- Al1 Ga1 P1 Sb1 (space group P3m1), neutral point defect V_P, calculated in a cell of 36 atoms: PBEsol mean outward shift of the defect site's first shell of neighbours -0.516 Å, largest shift of a host atom 1.843 Å
- O4 Ti1 Zr1 (space group I-4m2), neutral point defect V_O (next to 2 Ti and 1 Zr), -1% biaxial strain in the (001) plane, 30-atom supercell: PBEsol mean outward shift of the defect site's first shell of neighbours 0.172 Å, largest shift of a host atom 0.196 Å
- C1 Hf3 N2 (space group P-3m1), neutral point defect V_N, calculated in a cell of 24 atoms: r²SCAN mean outward shift of the defect site's first shell of neighbours 0.030 Å, largest shift of a host atom 0.038 Å
- O4 Si1 Ti1 (space group P2), neutral point defect V_Ti (site 2 of 3), calculated in a cell of 36 atoms: PBE mean outward shift of the defect site's first shell of neighbours -0.199 Å, largest shift of a host atom 1.060 Å
- Ag2 Cd1 Mg1 (space group Fm-3m), neutral point defect V_Mg, calculated in a cell of 32 atoms: PBEsol mean outward shift of the defect site's first shell of neighbours -0.094 Å, largest shift of a host atom 0.094 Å
- Cd2 S3 Se1 Zn2 (space group P3m1), neutral point defect V_Se (next to 4 Cd), calculated in a cell of 48 atoms: PBEsol mean outward shift of the defect site's first shell of neighbours -0.559 Å, largest shift of a host atom 0.587 Å
- Al4 As2 P1 Sb1 (space group R3m), neutral point defect As_Al (next to 1 As and 3 Sb), calculated in a cell of 32 atoms: LDA mean outward shift of the defect site's first shell of neighbours 0.123 Å, largest shift of a host atom 0.168 Å
- Mo1 Si4 W1 (space group C2/m), neutral point defect V_Mo, calculated in a cell of 36 atoms: PBEsol mean outward shift of the defect site's first shell of neighbours -0.044 Å, largest shift of a host atom 0.079 Å
- FeB-type TiSi (space group Pnma), neutral point defect V_Ti, calculated in a cell of 32 atoms: r²SCAN mean outward shift of the defect site's first shell of neighbours -0.078 Å, largest shift of a host atom 0.115 Å
- Ge1 Si1 Sn2 (space group P-4m2), neutral point defect V_Si, calculated in a cell of 32 atoms: r²SCAN mean outward shift of the defect site's first shell of neighbours -0.463 Å, largest shift of a host atom 0.473 Å
- 4H-SiC, neutral point defect V_C (site 1 of 2), calculated in a cell of 32 atoms: PBE mean outward shift of the defect site's first shell of neighbours 0.034 Å, largest shift of a host atom 0.059 Å
- Mn1 S2 (space group Pa-3), neutral point defect V_Mn, calculated in a cell of 24 atoms: PBEsol mean outward shift of the defect site's first shell of neighbours 0.085 Å, largest shift of a host atom 0.085 Å
- Ge1 Mg2 O6 Si1 (space group Cm), neutral point defect V_Mg (6-fold site), calculated in a cell of 30 atoms: PBE mean outward shift of the defect site's first shell of neighbours 0.021 Å, largest shift of a host atom 0.193 Å
- Ga3Ge2 (space group R-3m), neutral Ga vacancy (next to 6 Ga and 6 Ge), 35-atom cell: PBE mean outward shift of the defect site's first shell of neighbours -0.099 Å, largest shift of a host atom 0.156 Å
- S4 Ti1 Zr1 (space group P3m1), neutral point defect V_S (site 3 of 4), calculated in a cell of 24 atoms: PBE+D3(BJ) mean outward shift of the defect site's first shell of neighbours 0.262 Å, largest shift of a host atom 0.265 Å
- Cd3SeTe2 (space group C2), neutral Se-on-Te antisite, 24-atom cell: PBEsol mean outward shift of the defect site's first shell of neighbours -0.133 Å, largest shift of a host atom 0.141 Å
- In4GaAs5 (space group Cm), neutral In vacancy (site 1 of 4), 30-atom cell: r²SCAN mean outward shift of the defect site's first shell of neighbours -0.305 Å, largest shift of a host atom 0.350 Å
- Al1 In3 O6 (space group R3), neutral point defect V_O (site 1 of 2), calculated in a cell of 40 atoms: PBE mean outward shift of the defect site's first shell of neighbours -0.066 Å, largest shift of a host atom 0.368 Å
- RhB (space group P63/mmc), neutral Rh vacancy, 32-atom cell: PBEsol mean outward shift of the defect site's first shell of neighbours 0.020 Å, largest shift of a host atom 0.067 Å
- Al1 Ga3 N2 P2 (space group P3m1), neutral point defect V_P (next to 3 Al and 1 Ga), +2.4% biaxial strain in the (0001) plane, 32-atom supercell: PBEsol mean outward shift of the defect site's first shell of neighbours -0.059 Å, largest shift of a host atom 0.219 Å
- C1 Ge1 Si2 (space group P3m1), neutral point defect C_Si (next to 4 Ge), calculated in a cell of 32 atoms: PBE mean outward shift of the defect site's first shell of neighbours -0.251 Å, largest shift of a host atom 0.345 Å
- As1 In3 P2 (space group Pmm2), neutral point defect V_In (site 1 of 4), calculated in a cell of 24 atoms: r²SCAN mean outward shift of the defect site's first shell of neighbours -0.186 Å, largest shift of a host atom 0.421 Å
- Ge2 N4 Si1 (space group Pm), neutral point defect V_N (site 8 of 8), calculated in a cell of 42 atoms: PBE mean outward shift of the defect site's first shell of neighbours -0.060 Å, largest shift of a host atom 0.329 Å
- Cu1 O2 Sn1 (space group Pm), neutral point defect V_Cu (site 1 of 3), calculated in a cell of 24 atoms: PBE mean outward shift of the defect site's first shell of neighbours 0.124 Å, largest shift of a host atom 0.227 Å